1. trigonal Ge₅Si₂C (P3m1), -1.5% uniaxial strain along [11-20]: HISS energy relative to the unstrained cell 2.273 meV/atom, uniaxial stress, positive in tension -2.596 GPa
2. rhombohedral Zr₃SeS₅ (R3), +0.5% biaxial strain in the (0001) plane: r2SCAN+D3(BJ) energy relative to the unstrained cell 0.584 meV/atom, mean in-plane stress, positive in tension 0.794 GPa
3. stannite-type CdCu₂SiTe₄, +3% biaxial strain in the (110) plane, other dimensions held: DFT-r2SCAN energy relative to the unstrained cell 18.28 meV/atom, mean in-plane stress, positive in tension 3.252 GPa
4. orthorhombic GaInCu₂Se₂S₂ (Fmm2), -2.25% uniaxial strain along [010], other dimensions held: DFT-PBEsol energy relative to the unstrained cell 4.503 meV/atom, uniaxial stress, positive in tension -3.088 GPa
5. orthorhombic BaO₂ (Cmcm), -3.6% uniaxial strain along [010], other dimensions held: SevenNet-l3i5 (machine-learned potential) energy relative to the unstrained cell 2.614 meV/atom, uniaxial stress, positive in tension -1.066 GPa
6. SrLa2S2F4 (I4/mmm), +0.5% biaxial strain in the (001) plane: AM05 energy relative to the unstrained cell 0.284 meV/atom, mean in-plane stress, positive in tension 0.733 GPa
7. beta-HgS (F-43m), +0.5% uniaxial strain along [001]: Stillinger-Weber (force field) energy relative to the unstrained cell 0.098 meV/atom, uniaxial stress, positive in tension 0.251 GPa
8. tetragonal SnCa₃Se₄ (P4/mmm), -1.6% biaxial strain in the (001) plane: DFT-PBEsol energy relative to the unstrained cell 6.026 meV/atom, mean in-plane stress, positive in tension -2.451 GPa
9. Ra2LaSbO6 (R-3), -1.5% uniaxial strain along [11-20]: DFT-r2SCAN (remark: doubtful: the reference from which the result counts may be unsound) energy relative to the unstrained cell 1.298 meV/atom
10. NaLiCuPS4 (I-4), +1.6% biaxial strain in the (001) plane, other dimensions held: r2SCAN+D3(BJ) energy relative to the unstrained cell 3.432 meV/atom, mean in-plane stress, positive in tension 1.730 GPa
11. rhombohedral Sn₂CdPb₂S₅ (R-3m), +0.75% biaxial strain in the (0001) plane: DFT-PBEsol energy relative to the unstrained cell 0.735 meV/atom, mean in-plane stress, positive in tension 0.660 GPa
12. tetragonal Cu₂AgAsTe₄ (I-42m), +1.6% biaxial strain in the (001) plane: PET-OMAD-S (machine-learned potential) energy relative to the unstrained cell 2.124 meV/atom, mean in-plane stress, positive in tension 0.787 GPa
13. orthorhombic MgSiO₃ (Ibam), +1.12% shear strain between [001] and [010]: DFT-r2SCAN energy relative to the unstrained cell 0.270 meV/atom, shear stress 0.553 GPa
14. tetragonal TaYAs (I4/mmm), +1.5% biaxial strain in the (001) plane: DFT-HSE06 energy relative to the unstrained cell 7.818 meV/atom, mean in-plane stress, positive in tension 3.877 GPa
15. Zn3Ga2Se6 (R3), +1% uniaxial strain along [0001]: DFT-r2SCAN energy relative to the unstrained cell 0.727 meV/atom, uniaxial stress, positive in tension 0.971 GPa
16. lithium niobite (NbLiO₂), +1.6% biaxial strain in the (11-20) plane: DFT (LDA) energy relative to the unstrained cell 5.355 meV/atom, mean in-plane stress, positive in tension 5.638 GPa